Zr2MoCu (P4/mmm), (110) surface, 4.7 Å film / LDA / work function: 3.75 eV
Hf3Zr3S2Se10 (Cm) / rev-vdW-DF2 (remark: doubtful) / electron effective mass: 0.43 m₀
MgPb5SSe5 (P2/m), substitutional arsenic impurity at the selenium site (next to 6 Pb), 1/10 substitution / GGA-PBEsol / substitution energy E_sub: 1.45 eV
Y3AsS2 (Immm), (100) slab, 3.9 Å thick film / HSE06 / work function: 2.65 eV
Tl2TiO3 (Pnma), (100) surface, 18.9 Å film / r²SCAN / average nearest-neighbor distance: 2.046 angstrom / height difference between the highest and lowest nuclei in the film: 18.18 angstrom / minimum atomic pair distance r_min: 1.792 angstrom
SrYZn2Ga2 (P-3m1) / MACE-MPA-0 (machine-learned potential) / V/N: 22.7 Å3/atom
FeRu3Al12 (Amm2) / HSE06 / formation energy per atom: -0.51 eV per atom
Na5LiBi2O8 (Cmmm) / r²SCAN / electron effective mass: 0.57 m₀
ZrIr5P (P4/mmm), substitutional niobium impurity at the zirconium site, 1/4 substitution / SG4 (remark: doubtful: it includes the strain energy of another functional's geometry) / substitution energy E_sub: 0.21 eV
rhombohedral perovskite LaCuO3 / PBEsol+U / electronic DOS in a window of about ±0.4 eV centered on the Fermi energy: 0.270 states/eV per atom
Ge3C2 (Imm2), (110) slab, 11.4 Å thick film / HSE06 / E_vac − E_CBM: 4.26 eV
L12 Pt3In (Pm-3m), (311) slab, 4.8 Å thick film / HSE06 / electronic DOS in a window of about ±0.2 eV centered on the Fermi energy: 0.616 states/eV per atom
Rb2AgAuH6 (I4/mmm), (100) slab, 11.7 Å thick film / LDA (remark: doubtful: it includes the strain energy of another functional's geometry) / surface formation energy: 0.34 J m⁻²
CsMnBiCl6 (P312), (11-20) slab, 13.7 Å thick film / HISS / computed VBM–CBM gap: 4.78 eV
Li2Mg2BiAs (P-4m2) / PET-OMAD-S (machine-learned potential) / K0: 38 GPa
CoAu3Cu2Sn6 (C2/m) / HSE06 (remark: doubtful: it includes the strain energy of another functional's geometry) / formation energy per atom: -0.04 eV per atom
La2Hf2O5Se2 (I4/mmm) / N12 / electron effective mass: 0.88 m₀
CoNi6Cu (P4/mmm), neutral antisite copper on the nickel sublattice (next to 4 Co and 8 Ni), calculated in a cell of 32 atoms / r²SCAN+rVV10 / electronic DOS in a window of about ±0.4 eV centered on the Fermi energy: 0.980 states/eV per atom / spin polarization near the Fermi level: -69.88 % / total spin moment ms of the cell: 22.76 μB / maximum site-projected spin moment: 2.079 μB
NaLiBe2As2 (P-3m1), (11-20) slab, 9.5 Å thick film / PET-OMAD-S+D3(BJ) (machine-learned potential) / surface formation energy: 0.91 J m⁻²
LaIrIn2 (Cmcm), (001) slab, 16.3 Å thick film / HSE06 (remark: doubtful: it includes the strain energy of another functional's geometry) / surface formation energy: 1.15 J m⁻²
CaCu2As2 (P-3m1), (11-20) surface, 4.0 Å film / PET-OMAD-S (machine-learned potential) / surface formation energy: 0.70 J m⁻²
Sc6As3SeS2 (C2/m) / HSE06 / electronic DOS in a window of about ±0.4 eV centered on the Fermi energy: 0.315 states/eV per atom
Sr2OsH6 (Fm-3m), neutral Os interstitial, 72-atom cell / r²SCAN (remark: doubtful) / maximum site-projected spin moment: 0.746 μB
CdZn4SeTe4 (R3m), (11-20) slab, 6.4 Å thick film / HSE06 / ionization energy: 5.85 eV